Simulation summary

| crystal | case | theory | remark | result |
|---|---|---|---|---|
| one Co atom on free-standing graphene with a divacancy whose 4 rim atoms are replaced by O | where it lands | r2SCAN+rVV10 | this method missed its lab check | absolute out-of-plane displacement from the sheet mid-plane 0.18 angstrom |
| •Si≡C3 center with F added close to the interface of SiO2 with (11-20)-oriented 4H-SiC | depth 0.8 Å in 4H-SiC, interface 2 | HSE | one site in one model; the site was built around H, so may be tight; a lower structure may be missing; not checked against measurements | binding energy (positive if bound) relative to interstitial F 5.7 Å into the 4H-SiC (Fermi level at the VBM of 4H-SiC) 4.24 eV; binding energy (positive if bound) relative to interstitial F 5.7 Å into the 4H-SiC (Fermi level at mid-gap of 4H-SiC) 6.14 eV; binding energy (positive if bound) relative to interstitial F 5.7 Å into the 4H-SiC (Fermi level at the CBM of 4H-SiC) 4.50 eV |
| the Σ59 (7-13)[11-2] symmetric tilt grain boundary in rock-salt MgO | - | GGA-PBEsol | not checked against measurements | W_sep 1.63 J m⁻² |
| adsorbed H atom on O-precovered Mo(110), O precoverage 15.2 × 10¹⁴ cm⁻² | simulation cell of 1.12 nm² in the surface plane | r2SCAN+rVV10//rev-vdW-DF2 | the same calculation in rev-vdW-DF2 missed its lab check on clean surfaces; the surface itself rearranges | E_form (ref. H2(g)) 0.15 eV; change in adsorption energy relative to the clean surface (positive = weaker binding) 0.96 eV |
| CoSi2(111) without adsorbates, its outer trilayer consisting of one Co plane between two Si planes | C atom (bonded to H and 2 C, and to Si of the surface) of intact adsorbed acetylacetone (enol), adsorbed at a surface density of 0.91 × 10¹⁴ per cm² | r2SCAN on r2SCAN+rVV10 geometries | - | C Bader charge (ground state) -0.35 e; atoms-in-molecules (AIM) charge on C with the core vacancy present and its charge counted -1.33 e; change in adsorbate Bader electron population from the ground state to the core-hole state (overestimates electron transfer) 0.66 |
| amorphous Ga-Zn oxide (Ga:Zn = 1:1) | O atom (neighbours Ga at 1.90 Å (which has 3 O), Zn at 1.93 Å (3 O), Zn at 2.03 Å (4 O), Zn at 2.22 Å (6 O); 2.54 Å from the defect) at an O vacancy (charge +1; the missing O was bonded to 2 Ga and 2 Zn; nearest metals Ga at 1.8 Å, Ga at 1.8 Å, Zn at 2.3 Å, Zn at 2.4 Å and Zn at 3.5 Å) | r²SCAN | a learned potential made the glass; this form is never the stable one in HSE06 | site-projected s spin magnetisation (PAW sphere) 0.009 electrons; α minus β p-electron population in the atom's PAW sphere 0.081 electrons |
| amorphous In-Ga-Zn-O (In:Ga:Zn = 4:2:3) | In atom (bonded to 5 O at 2.08 to 2.23 Å), defect-free quenched configuration #2 | HSE06 on r2SCAN geometries | such values missed their lab check, which had only other elements; a learned potential made the glass | ¹¹⁵In nuclear quadrupole coupling constant (C_Q) -97 MHz |
| the gas-phase dissociative ionization e⁻ + GaH(OH)2 → GaH(OH) + OH⁺ + 2 e⁻ | - | ωB97M-V//ωB97X-D3(BJ) | not checked against measurements | minimum energy thermochemically required for the reaction at 0 K 17.41 eV |
| amorphous InGaZnO4 (cooled at 270 K/ps) | Zn atom (bonded to 4 O at 1.95 to 2.08 Å), defect-free, quenched sample 2 | HSE06 on r2SCAN geometries | such values missed their lab check; a learned potential made the glass | zinc-67 quadrupolar coupling C_Q 24.2 MHz |
| rearranged Ni(O)H⁺ → NiO + H⁺ (gas phase) | - | ωB97M-V//ωB97X-D3(BJ) | not checked against measurements | dissociation energy at 0 K 9.28 eV |
| GaAs | Re-for-Ga substitution, 1 × 10²⁰ neutral defects per cubic centimeter | r2SCAN + T-matrix and Boltzmann transport | this method missed its lab check | lattice thermal conductivity at 300 K with defect scattering from the mass difference only 26.6 W/(m·K); κ_lat at 300 K with the defect modeled as a pure force-constant perturbation 36.5 W/(m·K) |
| a-SiO2 slab with 4.1 surface OH per nm² | reaction OH* + OctSH → C8H17S* + H2O (OctSH = 1-octanethiol), A = 2.90 nm², P = 10 Pa | transition-state theory on HSE06-D3(BJ)//r2SCAN+rVV10 | r2SCAN+rVV10 missed its lab check on sticking probabilities; one patch of a glass that a learned potential made; the slab has a lower form | Arrhenius Ea of the reaction from the adsorbed state at 250 °C 1.76 eV; base-10 logarithm of the unimolecular rate constant from the adsorbed state in s⁻¹ at 250 °C -5.8; log10 of the reverse rate constant in s⁻¹ at 250 °C -1.7; log10 of the fraction of impinging molecules that react at 250 °C -13.9 |